DFT results

With vdW-DF-cx, we obtain for C₈H₆N₂O₂Te₄ (P1̄, No. 2) (at p = 1.5 GPa) a DOS near EF (about ±0.4 eV) of 0.075 states/eV per atom.
With MACE-MPA-0 (machine-learned potential), we obtain for NbScLu₂O₇ (Cmcm, No. 63) a volume per atom of 13 Å³/atom.
With r2SCAN, we obtain for Al₆CuTi₂Pt₃ (Cmmm, No. 65) a ΔHf of -0.7 eV per atom.
With HSE06+D3(BJ), we obtain for SbO₂IF₈ (P2₁/c, No. 14) (at p = 8 GPa) a calculated energy band gap of 5.0 eV.
With HISS+SOC, we obtain for VIr3 (Pm-3m) (at 2 GPa) a calculated energy band gap of 0.0 eV.
With vdW-DF-cx, we obtain for Sc₄GeAsTe₂ (P2/m, No. 10) a ΔHf of -1.2 eV per atom.
With r2SCAN+D3(BJ), we obtain for Sc₂GeI₂ (R3̄m, No. 166) (constrained to the Sc₂GeAt₂ lattice) a calculated energy band gap of 0.3 eV.
Calculations on Li3CeSb2 (P-3m1) (+2.4% shear strain between [11-20] and [1-100]) with WC yield a net spin moment of 0.2 μB/atom.